Simulation summary

1. A-lanthana, nearest-neighbor Zr_La–N_O pair, charge +3, spin 1/2, on the O site with 4 La at a mean 2.39 Å, about C1 symmetry, nucleus: Zr with 5 O at 2.08 to 2.17 Å and 1 N at 2.25 Å, part of the defect, 2.25 Å from the atom with the most spin: HSE06 hybrid DFT quadrupolar coupling constant of ⁹¹Zr -35.5 MHz, EFG asymmetry (V_xx − V_yy)/V_zz 0.79, N↑ − N↓ in the atom's Voronoi cell -0.002 electrons, spin-up minus spin-down s occupation in the atom's PAW sphere -0.001 electrons, N_d↑ − N_d↓ in the atom's PAW sphere -0.004 electrons
2. Sr₅Zr₄O₁₃ (Ruddlesden-Popper), stress-free, space group Cmc21: r²SCAN+rVV10 (remark: not checked against measurements) normalised weight w_O at the valence band edge 0.95, normalised weight w_Zr at the conduction band edge 0.84, normalised weight w_Sr at the conduction band edge 0.11, normalised weight w_O at the conduction band edge 0.06
3. adsorbate-free Ta(110) surface, ordered monolayer of the phosphonic acid C6H7O3P (R-PO(OH)2 → RPO3* + H2, R = phenyl): BEEF-vdW on rev-vdW-DF2 geometries (remark: this kind of calculation missed its lab check) most favourable monolayer density in terms of energy per molecule (of 3.72, 4.35 and 5.21) 3.72 molecules/nm²
4. monoclinic hafnia, nearest-neighbor Sn_Hf–Mg_Hf pair, charge -1, spin 1/2, about C1 symmetry, nucleus: O with 2 Hf at 1.97 to 2.06 Å and 1 Mg at 2.01 Å, 2.77 Å from the atom with the most spin: r²SCAN on HSE06 geometries (remark: this charge is never the stable one) ¹⁷O quadrupole coupling constant 0.98 MHz, N↑ − N↓ in the atom's Voronoi cell 0.032 electrons
5. amorphous Si₂N₂O surface with 1.7 NH₂/nm², 3.4 OH/nm² and 3.4 NH/nm², etch step (*N)(*O)2Si(NH2) + HF(g) + H2O(g) → (*N)(*O)2SiF + H2O(g) + NH3(g) (HF replacing NH2, with H2O as the proton's relay), fourfold-coordinated Si, initially 1.63/1.64 Å from its O neighbors and 1.71/1.72 Å from its N neighbors, 1.71 Å bond dissociates, 1.18 nm² simulation cell: HSE06-D3(BJ)//r²SCAN+rVV10 (remark: not checked against measurements; one patch of a glass that a learned potential made; one site of one small amorphous model; the surface is metastable, as it has a lower form) E_coads (both molecules before reaction, negative when bound) -1.58 eV
6. niobium metal [Im3̄m], substitutional P on the Nb site at the 1/2⟨111⟩ edge dislocation, dislocation with b = 1/2⟨111⟩ lying along ⟨112⟩ in the (110) slip plane, defect–image distance 8.0 Å along the line: DFT (PBEsol) (remark: the same calculation in r2SCAN missed its lab check in other metals) binding energy to the dislocation (positive = attractive) 1.13 eV
7. the reaction Rh(cyclo[CH2CHCHCHCHCH])(MeCp)* → Rh(MeCp)* + cyclo[CH2CHCHCHCHCH]* on Rh(100): harmonic transition-state theory on RPBE//rev-vdW-DF2 (remark: a bond is so stretched that an adsorbate may be little more than its pieces; the barrier may be too low, as DFT didn't follow the whole path) log₁₀ of the forward rate constant k_f (s⁻¹) at 200 °C 6.8, log₁₀ of the forward rate constant k_f (s⁻¹) at 300 °C 7.8, log₁₀ of the forward rate constant k_f (s⁻¹) at 400 °C 8.5
8. Sr-doped antipolar orthorhombic Pbca Hf₀.₇₅Zr₀.₂₅O₂ with 3.12% Sr on the cation sites and 1.56% charge-compensating O vacancies on the O sites, fully relaxed, single Hf₂₃Zr₈SrO₆₃ SQS: r²SCAN+rVV10 CN_eff(Sr) 6.3, average length of bonds to Sr 2.450 Å, CN_eff(Hf) 6.7, average length of bonds to Hf 2.130 Å, CN_eff(Zr) 6.6, average length of bonds to Zr 2.143 Å
9. free sheet of graphene, one impact of a neutral 50 eV Ar atom, incident along the normal, on a line that passes 0.76 Å from C at the top and 0.86 Å from C at the top, slab at 0 K, depths below the host's highest atom, negative above it: r²SCAN molecular dynamics (remark: one trajectory, not a mean) depth of the impinging particle after 0.8 fs of simulation time -3.32 Å, depth of the impinging particle after 5 fs of simulation time -2.67 Å, depth of the impinging particle after 9.2 fs of simulation time -2.02 Å, depth of the impinging particle after 13.7 fs of simulation time -1.38 Å, depth of the impinging particle after 18 fs of simulation time -0.88 Å, depth of the impinging particle after 19.3 fs of simulation time -0.75 Å
10. adsorbate-free Ir(111) surface, ordered monolayer of the carboxylic acid C12H22O2 (R-COOH → RCOO* + ½ H2, R = undec-10-enyl), 4.49 molecules per square nanometre, with 2 in the computational cell: r²SCAN+rVV10 on rev-vdW-DF2 geometries (remark: this kind of calculation missed its lab check; such changes were mostly too negative) ΔWF upon coating -1.82 eV
11. Si(100)-(2×1) slab with one NH₂ at the same end of every dimer in a row and one H at the opposite end, C atom (bonded to 3 H and Al; one of 3 alike) of intact adsorbed AlMe3, adsorption density 0.85 nm⁻²: r²SCAN ΔSCF on r²SCAN+rVV10 geometries (remark: its lab check passed, but had no case like this) C 1s core-level binding energy (CLBE, from the surface's pre-adsorption vacuum level, aligned to one measured peak) 287.06 eV
12. Ga-Zn-O in the amorphous phase (Ga:Zn at. ratio 5:1), O atom (bonded to 2 Ga and 1 Zn at 1.84 to 2.06 Å), defect-free, melt-quenched sample 3: r²SCAN with semicore states (remark: such values missed their lab check; a learned potential made the glass) ¹⁷O quadrupolar coupling constant C_Q 5.11 MHz
13. Nb substituted for one Ti atom 4.2 Å below the TiN(100) surface: RPBE on rescaled rev-vdW-DF2 geometries (remark: the same calculation in rev-vdW-DF2 missed its lab check on pure metals; run without spin, though it may be magnetic) substitution energy of Nb for Ti relative to bulk Nb and bulk Ti 1.43 eV
14. m-zirconium dioxide, point defect As_O, 3-fold Zr-coordinated O site, mean distance 2.09 Å, total magnetic moment 1 μB for q = +6 and 0 μB for q = +5, metastable configuration for q = +5: HSE06 hybrid DFT (remark: it has rearranged away from the named sites; one charge is never the lowest (negative U); an unsure charge correction; such barriers missed their lab check, and real ones can be far lower) E_b,n (classical, CC diagram, q = +6 before capture) 1.70 eV, Marcus barrier for electron capture in charge state +6 1.38 eV
15. tetragonal rutile stannic oxide, point defect Cr_Sn, charge +2, spin 1, about C2v symmetry, nucleus: Sn with 6 O at 2.05 to 2.16 Å, 3.73 Å from the atom with the most spin, mean of 4 alike: DD-PBE0 on HSE06 geometries (remark: the isotropic part lacks core polarization) isotropic ¹¹⁹Sn hyperfine coupling constant A_iso -22.7 MHz, ¹¹⁹Sn dipolar hyperfine coupling T (A∥ = a_iso + 2T) -1.38 MHz
16. normal-density amorphous SiO₂ generated by bond switching, one HCl molecule, at one cell's bottleneck, in a ring of 7 Si and 7 O atoms, centred 2.36 Å from the nearest atom of the undisturbed glass, closest contact H to O 1.47 Å: r²SCAN+rVV10 (remark: the glass is a bond-switching model) site-to-site jump distance across the barrier 5.0 Å, greatest start-to-end displacement of an atom of the glass matrix in the activated hop 0.2 Å, E_m of that single hop from its higher-energy site (coarser settings) 1.04 eV, hopping barrier for that one jump from its deeper minimum, using coarser settings 1.36 eV